When orthorhombic BaCuAs2 in Cmcm (-1% biaxial strain in the (001) plane) is calculated with r2SCAN, the density of states within about 0.2 eV of the Fermi level is 0.319 states/eV per atom, the energy relative to the unstrained cell is 1.750 meV/atom and the mean in-plane stress, positive in tension is -1.194 GPa.

We ran PBEsol+SOC on tetragonal Mg3GaN3 in P4/mmm and found that its density of states within about 0.2 eV of the Fermi level is 0.285 states/eV per atom.

We ran PBEsol+SOC on tetragonal Ta2W2Al in I4/mmm (on the lattice of Ta2W2Cu) and found that its density of states within about 0.2 eV of the Fermi level is 0.729 states/eV per atom.

We ran PBEsol on LaNiZnGe in R3m and found that its density of states within about 0.2 eV of the Fermi level is 0.683 states/eV per atom, its mean Fermi velocity is 3.623 10⁵ m/s, its shear modulus (Hill average) is 33.76 GPa, its Young's modulus (Hill average) is 89.83 GPa, its elastic constant C11 is 159.2 GPa and its elastic constant C12 is 83.03 GPa.

When tetragonal MnCoSe2 in P-4m2 is calculated with SCAN+rVV10, the density of states within about 0.2 eV of the Fermi level is 0.680 states/eV per atom, the mean Fermi velocity is 2.451 10⁵ m/s, the spin polarisation near the Fermi level is -9.37 % and the largest spin moment on one atom is 4.201 μB.

We ran LDA on rhombohedral IrCu5 in R32 and found that its density of states within about 0.2 eV of the Fermi level is 0.479 states/eV per atom.

We ran r2SCAN on cubic Mg4LaY in F-43m and found that its density of states within about 0.2 eV of the Fermi level is 0.924 states/eV per atom.

When trigonal CaCd5P4 in P-3m1 is calculated with LDA, the density of states within about 0.2 eV of the Fermi level is 0.108 states/eV per atom.

When Hf5Cd in P4/mmm (-1% uniaxial strain along [100]) is calculated with r2SCAN, the density of states within about 0.2 eV of the Fermi level is 1.062 states/eV per atom, the energy relative to the unstrained cell is 0.674 meV/atom and the uniaxial stress, positive in tension is -1.115 GPa.

When tetragonal Mo4PdSi5 in P4/mmm (on the lattice of Ru4PdSi5) is calculated with r²SCAN+SOC (remark: doubtful), the density of states within about 0.2 eV of the Fermi level is 0.852 states/eV per atom.

When Ta5Nb in P4/mmm is calculated with WC, the density of states within about 0.2 eV of the Fermi level is 1.417 states/eV per atom.

When B2 LuZn in Pm-3m is calculated with r2SCAN, the density of states within about 0.2 eV of the Fermi level is 0.638 states/eV per atom and the mean Fermi velocity is 5.368 10⁵ m/s.

When RhB in Immm is calculated with HSE06, the density of states within about 0.2 eV of the Fermi level is 0.309 states/eV per atom and the mean Fermi velocity is 4.479 10⁵ m/s.

When cubic VCu3 in Fm-3m is calculated with MS-PBEl, the density of states within about 0.2 eV of the Fermi level is 0.547 states/eV per atom and the mean Fermi velocity is 3.041 10⁵ m/s.

We ran r2SCAN on cubic MgZrCo4 in F-43m and found that its density of states within about 0.2 eV of the Fermi level is 1.104 states/eV per atom, its spin polarisation near the Fermi level is -53.04 % and its largest spin moment on one atom is 1.621 μB.

We ran vdW-DF-C09 on orthorhombic TiAl in Pmma and found that its density of states within about 0.2 eV of the Fermi level is 1.015 states/eV per atom and its mean Fermi velocity is 2.216 10⁵ m/s.

We ran r²SCAN+rVV10 on trigonal PtPd2 in P-3m1 and found that its density of states within about 0.2 eV of the Fermi level is 1.875 states/eV per atom and its mean Fermi velocity is 3.088 10⁵ m/s.

When rhombohedral CuGeSbTe in R3m (on the lattice of CuGeAsTe) is calculated with PBEsol, the density of states within about 0.2 eV of the Fermi level is 0.176 states/eV per atom and the mean Fermi velocity is 5.691 10⁵ m/s.

We ran HSE06 on fcc Ag (+3% biaxial strain in the (111) plane) and found that its density of states within about 0.2 eV of the Fermi level is 0.235 states/eV per atom and its mean Fermi velocity is 16.25 10⁵ m/s.

We ran r2SCAN on cubic HfTi3CN3 in Pm-3m (on the lattice of HfZr3CN3) and found that its density of states within about 0.2 eV of the Fermi level is 0.452 states/eV per atom.

We ran HISS on YSi2 in P6/mmm (+2.4% uniaxial strain along [1-100]) and found that its density of states within about 0.2 eV of the Fermi level is 0.484 states/eV per atom, its mean Fermi velocity is 7.595 10⁵ m/s and its uniaxial stress, positive in tension is -3.774 GPa.

We ran r²SCAN+D3(BJ) on V2SSe2Te in P3m1 and found that its density of states within about 0.2 eV of the Fermi level is 0.549 states/eV per atom, its spin polarisation near the Fermi level is 79.02 % and its largest spin moment on one atom is 1.422 μB.

We ran PBEsol on tetragonal TiNbIn in I4mm (on the lattice of HfNbIn) and found that its density of states within about 0.2 eV of the Fermi level is 1.279 states/eV per atom, its mean Fermi velocity is 2.270 10⁵ m/s, its Drude plasma energy (mean over directions) is 3.309 eV, its Drude plasma energy (in the basal plane) is 3.638 eV, its Drude plasma energy (along c) is 2.526 eV and its resistivity times mean free path, ρλ (mean over directions) is 12.16 10⁻¹⁶ Ω m².

We ran HSE06 on tetragonal Ru2Ir3Ag in P4/mmm and found that its density of states within about 0.2 eV of the Fermi level is 0.607 states/eV per atom, its shear modulus (Hill average) is 160.1 GPa, its Young's modulus (Hill average) is 403.6 GPa, its elastic constant C11 is 638.1 GPa, its elastic constant C12 is 99.98 GPa and its elastic constant C13 is 174.7 GPa.